Calculated properties

The etch step *Re + *O → ReO(g) (the Re is an adatom, and takes O from the terrace) on Re(0001) with 1.0 O per nm² on its terrace (1.05 nm² cell) was studied in transition-state theory on RPBE//r²SCAN+rVV10 (remark: not checked against measurements; the products lie above the transition state), where its log10 k for crossing the barrier at 25 °C (k in s⁻¹) equals -10.5, its log10 k for crossing the barrier at 250 °C (k in s⁻¹) equals -0.1 and its log10 k for crossing the barrier at 600 °C (k in s⁻¹) equals 5.4.

Within transition-state theory on rev-vdW-DF2//r²SCAN+rVV10, the ligand transfer F* + Ga(NMe2)3 → NMe2* + GaF(NMe2)2, which hands NMe2 to a top Al atom (originally bonded to 2 O and 2 F) on non-crystalline Al2O3 with 7.2 F atoms per square nanometre (A = 1.11 nm² per surface cell) (remark: r2SCAN+rVV10 missed its lab check on barriers; a higher saddle may lie on the way; one patch of a glass that a learned potential made; the products lie above the transition state; the surface is metastable, as it has a lower form) is found to have a log10 k (k in s⁻¹) at 150 °C, starting from the adsorbed state of -2.1, a log10 k (k in s⁻¹) at 250 °C, starting from the adsorbed state of 0.5 and a log10 k (k in s⁻¹) at 350 °C, starting from the adsorbed state of 2.2.

The reaction O-H* + Ti(NMe2)4 → O-Ti(NMe2)3* + HNMe2 (first ligand exchange) on hydroxylated hexagonal La2O3(0001) with a surface OH concentration of 10.0 × 10¹⁴ cm⁻² (lateral cell area of 1.20 nm²) was studied in transition-state theory on HSE06-D3(BJ)//r²SCAN+rVV10 (remark: r2SCAN+rVV10 missed its lab check on barriers), where its log10 k (s⁻¹) for barrier crossing from the adsorbed state, 100 °C equals 10.8, its log10 k (s⁻¹) for barrier crossing from the adsorbed state, 200 °C equals 11.3, its log10 k (s⁻¹) for barrier crossing from the adsorbed state, 300 °C equals 11.7 and its log10 k (s⁻¹) for barrier crossing from the adsorbed state, 400 °C equals 11.9.

The reaction N-H* + ZnMe2 → N-ZnMe* + CH4 (first ligand exchange) on β-Si3N4(0001) functionalized with 6.0 NH2 and 6.0 NH per square nanometer (lateral cell size 1.50 nm²) was studied in transition-state theory on rev-vdW-DF2//r²SCAN+rVV10 (remark: r2SCAN+rVV10 missed its lab check on barriers), where its log10 k for the surface reaction of the adsorbed reactant (k in s⁻¹, 300 °C) equals 1.6 and its log10 k for the surface reaction of the adsorbed reactant (k in s⁻¹, 400 °C) equals 3.2.

Within transition-state theory on HSE06-D3(BJ)//r²SCAN+rVV10, the reaction O-Mo(NtBu)2(NMe2)* + H2O → O-Mo(NtBu)(NHtBu)(NMe2)(OH)* (addition across a double bond; following O-H* + Mo(NtBu)2(NMe2)2 → O-Mo(NtBu)2(NMe2)* + HNMe2; the grafted Mo is bonded to one O of the surface) on hydroxylated (101) surface of α-cristobalite SiO2, 4.9 OH nm⁻², all single silanols (lateral cell area of 1.63 nm²) (remark: not checked against measurements) is found to have a log10 k (s⁻¹) for barrier crossing from the adsorbed state, 300 °C of 7.0 and a log10 k (s⁻¹) for barrier crossing from the adsorbed state, 400 °C of 7.9.

Within transition-state theory on r²SCAN+rVV10, the reaction AlMe2Cl → AlMeCl* + Me* (dissociative adsorption) on bare (-111) surface of monoclinic HfO2 (lateral cell size 1.31 nm²) (remark: this method missed its lab check on barriers; a higher saddle may lie on the way; other bonds change too) is found to have a log10 k for the surface reaction of the adsorbed reactant (k in s⁻¹, 100 °C) of 3.0, a log10 k for the surface reaction of the adsorbed reactant (k in s⁻¹, 200 °C) of 5.1, a log10 k for the surface reaction of the adsorbed reactant (k in s⁻¹, 300 °C) of 6.4 and a log10 k for the surface reaction of the adsorbed reactant (k in s⁻¹, 400 °C) of 7.4.

The reaction F* + H* → HF(g) (recombinative desorption) at neighbouring atoms of two dimers in one row (Si-F and Ge-H) on otherwise pristine Si(001)(2×1) (lateral cell size 2.36 nm²) was studied in transition-state theory on rev-vdW-DF2//r²SCAN+rVV10 (remark: r2SCAN+rVV10 missed its lab check on barriers; the reference surface relaxed to a lower form), where its log₁₀ k at 400 °C (barrier crossing, k in s⁻¹) equals -1.8, its log₁₀ k at 600 °C (barrier crossing, k in s⁻¹) equals 1.7, its log₁₀ k at 800 °C (barrier crossing, k in s⁻¹) equals 3.8 and its log₁₀ k at 1000 °C (barrier crossing, k in s⁻¹) equals 5.3.

Within transition-state theory on rev-vdW-DF2//r²SCAN+rVV10, the etch step (*Si)2(*SiI)SiI + Br(g) → (*Si)2SiIBr + *SiI• (Br• breaking the Si-Si dimer bond) on Si(100)-(2×1), with one I on each dimer atom (1.18 nm² cell) (remark: r2SCAN+rVV10 missed its lab check on barriers; includes the strain of a crowded layer; semilocal DFT tends to lower or remove radicals' barriers) is found to have a log10 k (k in s⁻¹) at 25 °C, starting from the adsorbed state of -5.0, a log10 k (k in s⁻¹) at 250 °C, starting from the adsorbed state of 2.2 and a log10 k (k in s⁻¹) at 600 °C, starting from the adsorbed state of 6.1.

The reaction Ge-H* + GaMe3 → Ge-GaMe2* + CH4 (ligand exchange on a hydrogen-ended surface) on dimerized Ge(100)-(2×1), θ(H) = 1 ML, one H on every dimer atom (lateral cell area of 1.28 nm²) was studied in transition-state theory on ωB97M-V//r²SCAN+rVV10 with a CCSD(T) cluster correction (remark: not checked against measurements), where its log10 k (s⁻¹) for barrier crossing from the adsorbed state, 300 °C equals 2.6 and its log10 k (s⁻¹) for barrier crossing from the adsorbed state, 400 °C equals 4.1.

Within transition-state theory on HSE06-D3(BJ)//r²SCAN+rVV10, the reaction S-H* + Si2Cl6 → S-Si(SiCl3)Cl2* + HCl (first ligand exchange; SiCl3 = trichlorosilyl) on zinc-blende ZnS(110) with 1 ML of H2S (one per surface Zn), one third dissociated to SH + H (lateral cell area of 1.22 nm²) (remark: r2SCAN+rVV10 missed its lab check on barriers; the reference surface relaxed to a lower form) is found to have a log10 k (s⁻¹) for barrier crossing from the adsorbed state, 300 °C of 6.3 and a log10 k (s⁻¹) for barrier crossing from the adsorbed state, 400 °C of 7.1.

Within transition-state theory on r²SCAN+rVV10, the ligand transfer F* + Al(CH3)3 → CH3* + AlF(CH3)2, which hands CH3 to a top In atom (originally bonded to 3 O and 3 F; already with 2 CH3 in place of as many F; already 2.7 Å from its original site) on fluorine-terminated bixbyite-type In2O3(111) with a F surface density of 3.4 nm⁻² (A = 1.78 nm² per surface cell) (remark: this method missed its lab check on barriers; a higher saddle may lie on the way; the products lie above the transition state; the reagent may bind far more strongly at the surface's O) is found to have a log10 k (k in s⁻¹) at 150 °C, starting from the adsorbed state of 1.8, a log10 k (k in s⁻¹) at 250 °C, starting from the adsorbed state of 3.9 and a log10 k (k in s⁻¹) at 350 °C, starting from the adsorbed state of 5.3.

The reaction TiCl4 → TiCl3* + Cl* (dissociative adsorption) on adsorbate-free Ag(111) (lateral cell area of 1.15 nm²) was studied in transition-state theory on rev-vdW-DF2//r²SCAN+rVV10 (remark: r2SCAN+rVV10 missed its lab check on barriers; a structure isn't fully relaxed), where its log10 k (s⁻¹) for barrier crossing from the adsorbed state, 300 °C equals 8.0 and its log10 k (s⁻¹) for barrier crossing from the adsorbed state, 400 °C equals 8.6.

Within transition-state theory on HSE06-D3(BJ)//r²SCAN+rVV10, the reaction O-H* + MoO2Cl2 → O-MoO2Cl* + HCl (first ligand exchange) on hydroxylated wurtzite ZnO(10-10), with 3.0 terminal OH, 3.0 bridging OH and 3.0 H2O per nm² (1.34 nm² cell) (remark: r2SCAN+rVV10 missed its lab check on barriers; other bonds change too; the products lie above the transition state) is found to have a log10 k for the surface reaction of the adsorbed reactant (k in s⁻¹, 100 °C) of 6.3, a log10 k for the surface reaction of the adsorbed reactant (k in s⁻¹, 200 °C) of 7.8, a log10 k for the surface reaction of the adsorbed reactant (k in s⁻¹, 300 °C) of 8.8 and a log10 k for the surface reaction of the adsorbed reactant (k in s⁻¹, 400 °C) of 9.5.

The reaction I* + H* → HI(g) (recombinative desorption) at two bonded surface atoms (Ge-I and Sn-H) on Ge(110) with H termination away from the reaction site (lateral cell area of 1.36 nm²) was studied in transition-state theory on RPBE//r²SCAN+rVV10 (remark: r2SCAN+rVV10 missed its lab check on barriers), where its log10 k (k in s⁻¹) at 300 °C equals 2.0, its log10 k (k in s⁻¹) at 400 °C equals 3.7 and its log10 k (k in s⁻¹) at 500 °C equals 4.9.

Within transition-state theory on HSE06-D3(BJ)//r²SCAN+rVV10, the etch step (*NH)2(*O)SiF + HCl(g) → (*NH)(*O)SiClF + *NH2 (HCl breaking the Si-N back bond) on NH2/OH/NH-terminated a-Si2N2O (1.7, 3.4 and 3.4 groups/nm², respectively) (reactant geometry at the Si center: r(Si-F) = 1.59 Å, r(Si-O) = 1.64 Å, r(Si-N) = 1.69, 1.71 Å, the 1.71 Å bond dissociates, in-plane cell area 1.18 nm²) (remark: r2SCAN+rVV10 missed its lab check on barriers; a higher saddle may lie on the way; a proton is already shared or passed in the adsorbed state; its edge-sharing tetrahedra may be unusually reactive; one patch of a glass that a learned potential made; one site of one small amorphous model; the saddle covers only a later part of the step; the surface is metastable, as it has a lower form) is found to have a log₁₀ of the surface reaction rate constant k (s⁻¹) from the adsorbed state at 25 °C of -5.9, a log₁₀ of the surface reaction rate constant k (s⁻¹) from the adsorbed state at 250 °C of 2.1 and a log₁₀ of the surface reaction rate constant k (s⁻¹) from the adsorbed state at 600 °C of 6.2.

The reaction N2H4 → NHNH2* + H* (dissociative adsorption) on bare rutile TiO2(110) (1.15 nm² cell) was studied in transition-state theory on HSE06-D3(BJ)//r²SCAN+rVV10 (remark: r2SCAN+rVV10 missed its lab check on barriers; sensitive to the slab's thickness), where its log10 k (s⁻¹) for barrier crossing from the adsorbed state, 100 °C equals 6.3, its log10 k (s⁻¹) for barrier crossing from the adsorbed state, 200 °C equals 7.6, its log10 k (s⁻¹) for barrier crossing from the adsorbed state, 300 °C equals 8.5 and its log10 k (s⁻¹) for barrier crossing from the adsorbed state, 400 °C equals 9.1.

The reaction SiH3(NiPr2) → SiH3* + NiPr2* (dissociative adsorption) on bare AlN(10-10) facet (lateral cell area of 0.93 nm²) was studied in transition-state theory on rev-vdW-DF2//r²SCAN+rVV10 (remark: r2SCAN+rVV10 missed its lab check on barriers; a barrierless path may exist; a lower path may exist), where its log10 k (s⁻¹) for barrier crossing from the adsorbed state, 100 °C equals 6.0, its log10 k (s⁻¹) for barrier crossing from the adsorbed state, 200 °C equals 7.3, its log10 k (s⁻¹) for barrier crossing from the adsorbed state, 300 °C equals 8.2 and its log10 k (s⁻¹) for barrier crossing from the adsorbed state, 400 °C equals 8.8.

Within transition-state theory on r²SCAN+rVV10, the reaction ZnEt2 → ZnEt* + Et* (dissociative adsorption) on adsorbate-free Ti(0001) (lateral cell area of 1.19 nm²) (remark: this method missed its lab check on barriers; may bind too weakly, as it quenches the slab's magnetism in r2SCAN+rVV10; r2SCAN+rVV10's magnetism here may be an artefact) is found to have a log10 k (s⁻¹) for barrier crossing from the adsorbed state, 100 °C of 7.2, a log10 k (s⁻¹) for barrier crossing from the adsorbed state, 200 °C of 8.7, a log10 k (s⁻¹) for barrier crossing from the adsorbed state, 300 °C of 9.6 and a log10 k (s⁻¹) for barrier crossing from the adsorbed state, 400 °C of 10.3.

Within transition-state theory on rev-vdW-DF2//r²SCAN+rVV10, the reaction O-Sn(iPr)(NMe2)2* + H2O → O-Sn(iPr)(NMe2)(OH)* + HNMe2 (co-reactant's ligand exchange; following O-H* + Sn(iPr)(NMe2)3 → O-Sn(iPr)(NMe2)2* + HNMe2; the grafted Sn is bonded to one O of the surface) on hydroxylated rutile SnO2 (110) surface with terminal and bridging OH densities of 4.7 and 4.7 nm⁻² respectively (lateral cell area of 1.29 nm²) (remark: r2SCAN+rVV10 missed its lab check on barriers; a lower path may exist; sensitive to the slab's thickness) is found to have a log10 k (s⁻¹) for barrier crossing from the adsorbed state, 400 °C of 9.9.

The reaction AsH2C(CH3)3(g) + CH3* → AsHC(CH3)3* + CH4(g) (exchange with a surface group; the molecule's H atom bonds to the surface group's C atom, and the rest of the molecule stays on the surface) at a surface Ga atom on otherwise clean GaP(001)-2×4 with mixed dimers (a neighbouring P bears H, 2.36 nm² cell) was studied in transition-state theory on r²SCAN+rVV10 (remark: not checked against measurements; the barrier may be largely the molecule's release from another site), where its log10 k for the surface reaction of the adsorbed reactant (k in s⁻¹, 400 °C) equals -1.1, its log10 k for the surface reaction of the adsorbed reactant (k in s⁻¹, 550 °C) equals 1.3 and its log10 k for the surface reaction of the adsorbed reactant (k in s⁻¹, 700 °C) equals 3.0.

Within transition-state theory on RPBE//r²SCAN+rVV10, the reaction F* + SiMe3* → SiMe3F (ligand's removal by a reducing agent's fragment; following SiMe3F → SiMe3* + F*; the grafted Si is bonded to three W of the surface) on adsorbate-free W(110) (lateral cell area of 1.13 nm²) (remark: not checked against measurements) is found to have a log10 k (k in s⁻¹) at 100 °C of 2.6, a log10 k (k in s⁻¹) at 200 °C of 4.9, a log10 k (k in s⁻¹) at 300 °C of 6.3 and a log10 k (k in s⁻¹) at 400 °C of 7.3.

The ligand transfer F* + Hacac → acac* + HF, which hands acac to a top Hf atom (originally bonded to 6 F) on HfF4(-111) surface (A = 1.78 nm² per surface cell) was studied in transition-state theory on rev-vdW-DF2//r²SCAN+rVV10 (remark: r2SCAN+rVV10 missed its lab check on barriers), where its log10 k (k in s⁻¹) at 150 °C, starting from the adsorbed state equals 2.8, its log10 k (k in s⁻¹) at 250 °C, starting from the adsorbed state equals 4.6 and its log10 k (k in s⁻¹) at 350 °C, starting from the adsorbed state equals 5.8.

Within transition-state theory on RPBE//r²SCAN+rVV10, the reaction O-H* + AlMe2(OiPr) → O-AlMe(OiPr)* + CH4 (first ligand exchange) on OH-terminated amorphous InGaZnO4 (6.9 OH nm⁻²) (lateral cell size 1.16 nm²) (remark: r2SCAN+rVV10 missed its lab check on barriers; one patch of a glass that a learned potential made) is found to have a log10 k for the surface reaction of the adsorbed reactant (k in s⁻¹, 100 °C) of 4.3, a log10 k for the surface reaction of the adsorbed reactant (k in s⁻¹, 200 °C) of 6.2, a log10 k for the surface reaction of the adsorbed reactant (k in s⁻¹, 300 °C) of 7.4 and a log10 k for the surface reaction of the adsorbed reactant (k in s⁻¹, 400 °C) of 8.3.

The reaction WCl4* → WCl3* + Cl* (further dissociation; following WCl5 → WCl4* + Cl*; the grafted W is bonded to four Al of the surface) on adsorbate-free Al(111) (lateral cell area of 1.10 nm²) was studied in transition-state theory on rev-vdW-DF2//r²SCAN+rVV10 (remark: not checked against measurements; a lower path may exist; the saddle may be that of another motion), where its log10 k (k in s⁻¹) at 100 °C equals 6.2, its log10 k (k in s⁻¹) at 200 °C equals 7.8, its log10 k (k in s⁻¹) at 300 °C equals 8.8 and its log10 k (k in s⁻¹) at 400 °C equals 9.5.